AlCsP2Se4S3 (space group No. 5) by DFT-HSE06 => theoretical smallest direct band-gap energy E_g,dir 2.99 eV, theoretical band gap with SOC 2.96 eV